Calculated properties

We ran DFT (r2SCAN) on Ti6IrPt (Pm-3, No. 200) and found that its average net Bader charge per Ti atom is 0.96 e, its average net Bader charge per Ir atom is -2.96 e and its average net Bader charge per Pt atom is -2.78 e.
We ran DFT (r2SCAN) on Ba2Pt7O18 (P-1) and found that its average net Bader charge per Ba atom is 1.68 e, its average net Bader charge per Pt atom is 1.74 e and its average net Bader charge per O atom is -0.86 e.
When Zr13Co2 (P-1, No. 2) is calculated with DFT (r2SCAN), the average net Bader charge per Zr atom is 0.34 e and the average net Bader charge per Co atom is -2.18 e.
When Mn4ZnInC2 (P-6m2, No. 187) is calculated with DFT (r2SCAN), the average net Bader charge per Mn atom is 0.83 e, the average net Bader charge per Zn atom is -0.28 e, the average net Bader charge per In atom is -0.24 e and the average net Bader charge per C atom is -1.41 e.
We ran r2SCAN+rVV10 on C3H15Mo3N3S4 (P-1, No. 2) and found that its average net Bader charge per N atom is -1.14 e, its average net Bader charge per H atom is 0.18 e, its average net Bader charge per Mo atom is 1.14 e, its average net Bader charge per C atom is 0.30 e and its average net Bader charge per S atom is -0.91 e.
When Pb6O4(BO3)(NO3) (Pmmn) is calculated with r2SCAN+rVV10, the average net Bader charge per Pb atom is 1.32 e, the average net Bader charge per B atom is 2.40 e, the average net Bader charge per N atom is 0.86 e and the average net Bader charge per O atom is -1.12 e.
When Sc2GeP (R-3m) is calculated with DFT (r2SCAN), the average net Bader charge per Sc atom is 1.62 e, the average net Bader charge per Ge atom is -1.46 e and the average net Bader charge per P atom is -1.78 e.
We ran DFT (r2SCAN) on RaEuTa2O7 (Immm) and found that its average net Bader charge per Ra atom is 1.68 e, its average net Bader charge per Eu atom is 1.74 e, its average net Bader charge per Ta atom is 2.96 e and its average net Bader charge per O atom is -1.34 e.
When Au2PoS (Cm, No. 8) is calculated with r2SCAN+rVV10, the average net Bader charge per Au atom is -0.05 e, the average net Bader charge per Po atom is 0.52 e and the average net Bader charge per S atom is -0.42 e.
When Sr6GaN (C2/m, No. 12) is calculated with r2SCAN+rVV10, the average net Bader charge per Sr atom is 0.79 e, the average net Bader charge per Ga atom is -2.64 e and the average net Bader charge per N atom is -2.08 e.
When ScZrPSe (R3m) is calculated with DFT (r2SCAN), the average net Bader charge per Sc atom is 1.57 e, the average net Bader charge per Zr atom is 1.73 e, the average net Bader charge per P atom is -1.95 e and the average net Bader charge per Se atom is -1.34 e.
When C3H16N6O2S3 (C2/c, No. 15) is calculated with r2SCAN+rVV10, the average net Bader charge per C atom is 1.00 e, the average net Bader charge per H atom is 0.50 e, the average net Bader charge per O atom is -1.23 e, the average net Bader charge per N atom is -1.31 e and the average net Bader charge per S atom is -0.24 e.